KCuTe (P-6m2) was studied in HLE16 (remark: doubtful), where its reciprocal of the direction-averaged inverse hole effective mass equals 0.398 m0.
Within r2SCAN, a neutral Ni interstitial (Niᵢ) in hafnium nickel silicide Hf₂Ni₂Si₃ (P2₁/m) (28 atoms per supercell) is found to have a maximum change in position of a host atom of 0.355 Å.
Within TM, Te substituting for I (Te_I) in Cs₂CaCl₂I₂ (I4/mmm) (sublattice concentration 1/10) is found to have a cell spin magnetic moment of 1 μ_B and a highest spin magnetic moment among all atomic sites of 0.448 μ_B.
Within r2SCAN, the intermetallic Mn₃Co (0001) surface (P6₃/mmc) (5.8 Å thick film) is found to have a mean density of states in a window of roughly ±0.2 eV centred on EF of 0.665 states/eV per atom, a degree of spin polarisation around EF of -32.95 % and a highest spin magnetic moment among all atomic sites of 3.764 μ_B.
the Y₃AsS₂ (100) surface (Immm) (7.9 Å thick film) was studied in HSE06, where its mean density of states in a window of roughly ±0.2 eV centred on EF equals 0.368 states/eV per atom.
Within PET-OMat-S (machine-learned potential), the (001) surface of Rh4Pd (Immm) (20.2 Å film) is found to have a specific surface energy of 2.29 J/m^2.
the intermetallic Au₂Cu₃InSn₆ (10-10) surface (P-3m1) (7.4 Å thick film) was studied in HSE06, where its computed energy band gap equals 0.00 eV.
HfSn2PtS8 (P3m1) was studied in r2SCAN+rVV10, where its a-axis length equals 3.620 Å and its unit-cell edge length c equals 23.24 Å.
Within PBEsol, the Ba₂AuO₂I (11-20) surface (R-3m) (8.7 Å thick film) is found to have a specific surface energy of 0.42 J/m^2.
Within mBEEF, the intermetallic MgY₆Ru₅ (001) surface (Immm) (21.6 Å thick film) (remark: doubtful: it includes the strain energy of another functional's geometry) is found to have a specific surface energy of 1.58 J/m^2.
Within LDA, neutral antisite P on the Ge sublattice (P_Ge) in Ca₂GeP₂ (Cmc2₁) (pure-element reservoirs, 30-atom supercell) (remark: doubtful: it includes the strain energy of another functional's geometry) is found to have an E_form of 0.52 eV.
As substituting for Te (As_Te) (next to 1 Be and 3 Zn) in beryllium mercury zinc telluride Be₂HgZnTe₄ (P3m1) (sublattice concentration 1/16) was studied in r2SCAN+D3(BJ)-ATM+SOC (remark: doubtful: it includes the strain energy of another functional's geometry), where its substitutional energy equals 0.56 eV.
A neutral missing F atom (v_F) (site 5 of 6) in a sheet of CaSb₂F₁₂ (30 atoms per supercell) was studied in HISS (remark: doubtful), where its valence band maximum below the vacuum level equals 9.23 eV.
A neutral Mn-on-Co antisite in HfNbMnCo (F-43m) (32-atom cell) was studied in TM, where its mean density of states in a window of roughly ±0.4 eV centred on EF equals 0.558 states/eV per atom, its degree of spin polarisation around EF equals 43.93 %, its cell spin magnetic moment equals 6.971 μ_B and its highest spin magnetic moment among all atomic sites equals 1.263 μ_B.
Within PBEsol, a two-dimensional crystal of ordered PtS₀.₇₅Se₁.₂₅ (remark: doubtful) is found to have a valence band maximum below the vacuum level of 5.77 eV.
Pt₅S₃Se₅Te₂ (P3m1) was studied in HSE06+D3(BJ) (remark: doubtful: it relaxed to a cell whose proportions differ from the given one's by over 8%), where its mean density of states in a window of roughly ±0.4 eV centred on EF equals 0.187 states/eV per atom.